Computed values

## Ba2FInO3 (P4/nmm)
r2SCAN meta-GGA results
bulk elastic modulus: 91 GPa